Computed values

Formula & Case & Method & Remark & Infrared intensity (per cell, field normal to the surface) [km/mol] \\
\hline
amorphous SiO2 with 4.1 OH/nm² & band of the Si-O stretch of OH bonded to Si (mixed with the bend of OH bonded to Si; motion of the slab's own bonds; the higher in wavenumber of 2 such; one mode per cell) at the reacting site before the step O-H* + O-SiH3* → (O)2SiH2* + H2 (earlier: SiH3(NiPr2) binds at O-H and loses NiPr2 as HNiPr2), 1.5 nm² surface cell & GGA-PBEsol & not checked against measurements; one small patch, and a learned potential made the glass & 3.4 \\